Simulation summary

| formula | space group | method | remark | formation energy [eV per atom] |
|---|---|---|---|---|
| PdPtGe2 | Pmn2_1 | PET-OMat-S (machine-learned potential) | - | -0.5 |
| In4CuAu | I422 | vdW-DF-cx | doubtful: it includes the strain energy of another functional's geometry | -0.1 |